Computed values

DFT-PBE run on Rb3Ge3Br2ClI6 [Cm], -0.75% biaxial strain in the (001) plane finished: electron band mass = 0.08 m0
GFN1-xTB (tight binding) run on ordered Sn0.125Si0.875C [Cm] finished: electron band mass = 0.60 m0
mBJ run on HfSnGe2O8 [Cmm2], +2.4% biaxial strain in the (010) plane finished: electron band mass = 0.33 m0
DFT-PBE run on HfZrO4 [P21/m], +2% biaxial strain in the (001) plane finished: electron band mass = 0.89 m0
DFT-PBE run on ordered Sn0.1Si0.4Ge0.5 [Cm], +1.5% uniaxial strain along [001] (remark: doubtful: the gap is so narrow that the bands may be inverted) finished: electron band mass = 0.12 m0
AM05 run on LiInSeTe [I2_12_12_1], +1.5% biaxial strain in the (001) plane finished: electron band mass = 0.21 m0
DFT-PBEsol run on Pb2SbNbO6 [Amm2], +2.4% biaxial strain in the (001) plane, other dimensions held finished: electron band mass = 0.56 m0
DFT-PBEsol run on MgZn2In2O6 [R3m], +0.8% biaxial strain in the (0001) plane finished: electron band mass = 0.18 m0
LAK run on LuGaO3 [P6_3/mmc] finished: electron band mass = 0.36 m0
DFT-r2SCAN run on Cs4BiNbBr12 [R-3m], on the lattice of Cs4BiNbI12 (remark: doubtful) finished: electron band mass = 6.00 m0
DFT (LDA) run on AsI3 (arsenic triiodide) [R-3], +2% uniaxial strain along [1-100] finished: electron band mass = 0.73 m0
DFT-PBEsol run on ordered W0.5Mo0.5O3 [I4/mmm] (remark: doubtful: the gap is so narrow that the bands may be inverted) finished: electron band mass = 0.21 m0
TPSS run on PbAl2ZrO6 [P4/mmm] finished: electron band mass = 0.69 m0
GLLB-SC run on Cd5HgSTe5 [Cm] finished: electron band mass = 0.08 m0
DFT-PBEsol run on Cd4BeTe5 [R3m] finished: electron band mass = 0.08 m0
GFN1-xTB (tight binding) run on MoWSSe3 [P3m1] (remark: doubtful: it relaxed to a cell whose proportions differ from the given one's by over 8%) finished: electron band mass = 0.93 m0
DFT (LDA) run on Pb2ZrHfO6 [R3m], +1.6% uniaxial strain along [0001], other dimensions held finished: electron band mass = 0.34 m0
DFT-PBEsol run on AlIn2GaO6 [R3] finished: electron band mass = 0.23 m0
DFT-PBEsol run on YScTa2O8 [P2] (remark: doubtful) finished: electron band mass = 1.73 m0
RPBE run on CsRbCd2F6 [Fm-3m], +1% uniaxial strain along [111] finished: electron band mass = 0.43 m0
DFT-r2SCAN run on Cd4P6ICl [C2], -0.8% biaxial strain in the (010) plane finished: electron band mass = 0.32 m0
DFT-r2SCAN run on ordered AlAs0.875Sb0.125 [Pm], +1.2% uniaxial strain along [010] finished: electron band mass = 0.31 m0
DFT-PBE run on InAl3O6 [Cm] finished: electron band mass = 0.31 m0
r2SCAN+D3(BJ) run on SnSeS [P1], -0.5% biaxial strain in the (001) plane (remark: doubtful) finished: electron band mass = 0.34 m0